- orthorhombic CdHgOSe(100) surface (Pca21, orthorhombic), 16.7 Å thick layer: r2SCAN calculated bandgap 0.40 eV
- rhombohedral W-Co compound WCo(10-10) surface (R-3m, rhombohedral), 5.4 Å thick layer: PBEsol surface energy per unit area 2.90 J m⁻²
- rhombohedral titanium gallium carbide Ti2GaC(11-20) surface (R3m, rhombohedral), 9.1 Å thick layer: SOGGA density of states N(E) averaged over approximately EF ± 0.2 eV 0.723 states/eV per atom
- monoclinic RbCl2F(010) surface (Cm, monoclinic), 6.9 Å thick layer: HISS electron affinity 2.77 eV
- In5Ga2Sn4 (C2/m): r2SCAN+D3(BJ)-ATM density of states N(E) averaged over approximately EF ± 0.4 eV 0.441 states/eV per atom
- tetragonal K-Na-Mg-Bi compound KNaMg2Bi2 (P4mm, tetragonal), tellurium-for-bismuth substitution (site 1 of 2), site fraction 1/8: r2SCAN lattice constant a 4.832 angstrom, c-axis length 8.180 angstrom, avg. dopant–NN distance (4 neighbors) 2.969 angstrom, ΔV_atom/V_atom 0.915 %
- rhombohedral ordered AlP0.5As0.5(11-20) surface (R-3m, rhombohedral), 7.2 Å thick layer: HSE06 (remark: doubtful: it includes the strain energy of another functional's geometry) surface energy per unit area 0.61 J m⁻²
- tetragonal lanthanum indium oxide La4In2O (I4/mmm, tetragonal): MACE-MPA-0 (machine-learned potential) average volume per atom 29.5 Å^3/atom
- orthorhombic HfZr2CoNi2Al3 (Amm2, orthorhombic): vdW-DF3-opt2 average volume per atom 15.5 Å^3/atom
- hexagonal Sc-Pb compound Sc5Pb3 (P63/mcm, hexagonal), bismuth-for-lead substitution, site fraction 1/12: r2SCAN lattice constant a 8.529 angstrom, c-axis length 6.181 angstrom, avg. dopant–NN distance (11 neighbors) 3.211 angstrom, ΔV_atom/V_atom 0.024 %
- perovskite RbUO3: BEEF-vdW calculated largest spacing between adjacent energy levels near the Fermi level 1.707 eV, calculated electronic gap between occupied and empty levels 0.740 eV
- trigonal titanium sulfide Ti2S3 (P-31c, trigonal), neutral titanium vacancy (site 3 of 3), 40-atom supercell: LDA density of states N(E) averaged over approximately EF ± 0.4 eV 0.610 states/eV per atom
- tetragonal La-Al-Bi compound La6AlBi (P4/mmm, tetragonal): r2SCAN density of states N(E) averaged over approximately EF ± 0.4 eV 1.182 states/eV per atom
- tetragonal Sc-Ti-Ni compound ScTiNi2 (P4/mmm, tetragonal), platinum-for-nickel substitution, dopant: Pt, 6.25%: HSE06 density of states N(E) averaged over approximately EF ± 0.4 eV 0.561 states/eV per atom
- trigonal potassium lithium palladium chloride KLiPdCl6 (P312, trigonal): PBEsol bulk modulus B0 15 GPa
- cubic Zr-Pd-In compound Zr6PdIn (Pm-3, cubic), cadmium-for-indium substitution, site fraction 1/4: PBEsol density of states N(E) averaged over approximately EF ± 0.4 eV 1.073 states/eV per atom
- tetragonal La-Ag-Al compound LaAg4Al2(100) surface (I4/mmm, tetragonal), 3.5 Å thick layer: r2SCAN+SOC (remark: doubtful) density of states N(E) averaged over approximately EF ± 0.2 eV 0.547 states/eV per atom
- B2 PdCu (Pm-3m), Pt substituting for Cu, 12.5% Pt: OFR2 density of states N(E) averaged over approximately EF ± 0.4 eV 0.812 states/eV per atom
- tetragonal HfTiFe2Ir2Ga2 (P-4m2, tetragonal), neutral hafnium-on-titanium antisite defect, 32-atom simulation cell, with respect to the elemental phases: PBEsol formation energy E_f 0.34 eV
- orthorhombic rubidium nickel arsenide Rb2NiAs2(100) surface (Cmcm, orthorhombic), 6.8 Å thick layer: HISS calculated bandgap 1.45 eV
- SrPd4Si (Pmma), Ba substituting for Sr, 1 in 4: r2SCAN+SOC density of states N(E) averaged over approximately EF ± 0.4 eV 0.323 states/eV per atom
- tetragonal tin germanide SnGe11 (P-4m2, tetragonal), neutral germanium vacancy (site 1 of 6), in the germanium-rich limit, using a cell of 24 atoms: vdW-DF2 (remark: doubtful: it includes the strain energy of another functional's geometry) formation energy E_f 1.27 eV
- orthorhombic Cd2HgS2Se(100) surface (Cmc21, orthorhombic), 6.3 Å thick layer: HISS calculated direct gap Eg,dir 2.723 eV
- orthorhombic Pt-Ni-Cu compound Pt2NiCu5 (Pbam, orthorhombic), neutral copper-on-nickel antisite defect, 32-atom supercell: SOGGA density of states N(E) averaged over approximately EF ± 0.4 eV 0.746 states/eV per atom